Calculated properties

Calculations on In2Ga5P3As4 (R3m) with PET-OMat-S (machine-learned potential) yield a volume per atom of 24 Å3/atom.
With DFT (PBEsol), we obtain for MoFe2Ni (P4/mmm) (at 2.5 GPa) a volume per atom of 11 Å3/atom.